## Cs2Rb2OAt2 (space group I4/mmm)
HSE06 results
calculated band gap: 2.0 eV